## trigonal HfOsP (P31m, #157), S-on-P substitution (next to 6 Hf and 3 Os), 1 in every 9 substituted
r2SCAN meta-GGA results
unit-cell parameter a: 6.360 angstrom
lattice parameter c: 3.851 angstrom
⟨dNN⟩ (dopant site, 9-fold coordination): 2.624 angstrom
per-atom volume change ΔV/V0: -0.086 %

## tetragonal Cu₃Zn (I4/mmm, #139), Ga-on-Zn substitution, 1 in every 9 substituted
r2SCAN meta-GGA results
unit-cell parameter a: 3.633 angstrom
lattice parameter c: 7.238 angstrom
⟨dNN⟩ (dopant site, 12-fold coordination): 2.569 angstrom
per-atom volume change ΔV/V0: 0.225 %

## Hf5AlSn2 (C2/c)
r2SCAN meta-GGA results
unit-cell parameter a: 12.34 angstrom
cell length b: 11.03 angstrom
lattice parameter c: 5.516 angstrom

## trirutile-type MgBi₂O₆, Mo-on-Mg substitution, 1 in every 4 substituted
r2SCAN meta-GGA results
unit-cell parameter a: 4.890 angstrom
lattice parameter c: 9.959 angstrom
⟨dNN⟩ (dopant site, 6-fold coordination): 1.945 angstrom
per-atom volume change ΔV/V0: 4.040 %